Calculated properties

With DFT-PBEsol, we obtain for MnBi2AlO6 in R3 an atomic volume of 11.6 Å³/atom. With DFT-r2SCAN, we obtain for ScTiRu in Pmmm, orthorhombic an atomic volume of 17.1 Å³/atom. Calculations on NbPt5Pd2 in I4/mmm, tetragonal with DFT-r2SCAN yield an atomic volume of 15.4 Å³/atom. With DFT-r2SCAN, we obtain for Cu2ZnGaTe4 in I-4 (-1% uniaxial strain along [100]) an atomic volume of 26.8 Å³/atom. With DFT-r2SCAN, we obtain for PuPd3C in Pm-3m, cubic an atomic volume of 16.0 Å³/atom. With HSE12+SOC, we obtain for CaAuIn3 in I4mm, tetragonal an atomic volume of 25.1 Å³/atom. Calculations on ordered Ba0.5Sr0.5TiO3 in P4/mmm, tetragonal (+1.6% biaxial strain in the (001) plane) with DFT-r2SCAN yield an atomic volume of 12.6 Å³/atom. Calculations on Au5Ag4Sb in P3m1 with DFT-PBEsol yield an atomic volume of 19.8 Å³/atom.